Computed values

the decomposition of WF6* to WF5* + F* over silicon-terminated tetragonal WSi2(112) with preadsorbed chlorine (6.4 atoms/nm²) (simulation cell of 1.24 nm² in the surface plane) was studied in rev-vdW-DF2 (remark: the layer has a lower arrangement that the search missed; the surface itself rearranges; may include a further rebuilding of the surface), where its W-F distance in the transition state (breaking bond) equals 2.86 Å, its magnitude of the transition state's imaginary frequency (rigid slab) equals 19 cm-1, its net Bader charge on the adsorbate in the transition state equals -0.68 e and its zero-point correction to the forward barrier equals -0.01 eV.